With PBE, we obtain for tetragonal TiV4Si3 (I4/mcm) (+3% (001) biaxial strain, out-of-plane dimension fixed) (remark: doubtful: the average over energy may be far from the value at the Fermi level itself, and can even change the other way) an electronic density of states near the Fermi level (within about 0.4 eV) of 0.878 states/eV per atom. Calculations on monoclinic SnGe2 (C2/m) (under biaxial strain of +1% in the (001) plane) with PBEsol yield an electronic density of states near the Fermi level (within about 0.2 eV) of 0.055 states/eV per atom, a total energy per atom referenced to zero strain of 1.640 meV atom⁻¹ and a mean in-plane stress (negative in compression) of 1.040 GPa. Calculations on trigonal Ag2PbTiO4 (P-3m1) (at 4 GPa) with LDA yield a magnetic moment of 0.1 μ_B/atom. Calculations on Nd2BiO2 (I4/mmm) (-1% biaxial strain in the (001) plane) with PBEsol yield a magnetic moment of 1.2 μ_B/atom. With r2SCAN+rVV10, we obtain for Sr2ZrTiO6 (I4/m) a calculated band gap of 3.1 eV. With r²SCAN, we obtain for cubic Sr2TiFeO6 (Fm-3m) (+3% strain applied along the [110] axis) a crystal density of 5.291 g/cm3, an average nearest-neighbor distance ⟨d_NN⟩ of 2.078 Å, a min. O–1NN distance of 1.853 Å, a longest O bond length in the first coordination shell of 1.976 Å and a mean strain normal to the load axis of 0.308 %. With r²SCAN, we obtain for orthorhombic Si7C (Amm2) (under biaxial strain of -2.4% in the (001) plane) a longest Si bond length in the first coordination shell of 2.369 Å and a perpendicular strain ε_⊥ along the (001) normal of 1.705 %. With PBE, we obtain for zinc-blende CdS (F-43m) (remark: doubtful) a mean clamped-ion dielectric constant of 6.254 and a n_∞ (orientational average) of 2.501. In experiments on CdS (F-43m), the electronic permittivity is 5.27 (zincblende) and the refractive index is 2.5 (hawleyite, at 589 nm). With r²SCAN, we obtain for BaSi6N8 (Imm2) (-1% biaxial strain in the (100) plane) a m_h* (harmonic average over directions) of 1.798 m0, a total energy per atom referenced to zero strain of 3.153 meV atom⁻¹ and a mean in-plane stress (negative in compression) of -3.960 GPa. With PBEsol, we obtain for Au3Ag2In2Bi3 (C2/m) (+4.5% shear strain between [100] and [010]) (remark: doubtful: the k-mesh, or the interpolation on it, may be too coarse) an electronic density of states near the Fermi level (within about 0.2 eV) of 0.417 states/eV per atom. With r2SCAN+rVV10, we obtain for WMo2 (P-3m1) (+1.2% biaxial strain in the (0001) plane) an electronic density of states near the Fermi level (within about 0.2 eV) of 0.508 states/eV per atom, a mean Fermi velocity ⟨v_F⟩ of 7.841 10⁵ m/s, a total energy per atom referenced to zero strain of 6.773 meV atom⁻¹ and a mean in-plane stress (negative in compression) of 5.796 GPa. Calculations on monoclinic Pb2Se2VO8Cl (P21) (shear strain of +2.25% between the [010] and [100] directions) with GLLB-SC yield a m_h* (harmonic average over directions) of 4.811 m0.